First-principles data

We ran BEEF-vdW on rev-vdW-DF2 geometries on an ordered monolayer of the carboxylic acid C7H5F9O2 (R-COOH → RCOO* + ½ H2, R = 1H,1H,2H,2H-perfluorohexyl) on bare Ni(111) substrate (packing density 3.21 molecules/nm², 1 per supercell) (remark: not checked against measurements; uncertain by about 0.2 μB) and found that its ΔM_spin of the FM slab upon adsorption is 0.2 μB per molecule.
We ran rev-vdW-DF2 on an ordered monolayer of the carboxylic acid C13H10O2 (R-COOH → RCOO* + ½ H2, R = biphenyl-4-yl) on bare Co(0001) substrate (packing density 3.81 molecules/nm², 2 per supercell) (remark: not checked against measurements; uncertain by about 0.2 μB) and found that its ΔM_spin of the FM slab upon adsorption is -0.1 μB per molecule.